hybrid DFT (HSE06) run on monoclinic RuNi2Cu3 (Pm, no. 6) finished: computed band gap = 0.0 eV
DFT (PBEsol) run on tetragonal K2SeF2Cl4 (I4/mmm, no. 139) finished: formation energy = -1.5 eV per atom